Computed values

compound & space group & system & method & result \\
\hline
WGeSi & I4mm & Sb substituting for Ge, 1 in 9 & PBEsol & energy of substitution 1.56 eV \\
Pt6Si2Ge & No. 174 & - & PBE & mean atomic volume 15.2 Å^3/atom \\
YMnAs2 & P4/nmm & (100) surface, 5.8 Å film & MACE-MPA-0 (machine-learned potential) & γ_surf 1.13 J/m^2 \\
TiNbCN & No. 160 & - & PBEsol & a 3.060 Å; cell parameter along the c axis 15.11 Å; volumetric mass density 6.782 g cm⁻³; mean distance to the closest neighbouring atom 2.146 Å; minimum atomic pair distance r_min 2.118 Å \\